First-principles data

r2SCAN meta-GGA predicts that Ta2Nb2Ni5 [Immm] (same cell size and shape as Ta2Nb2Ir5) has an incompressibility of 90 GPa.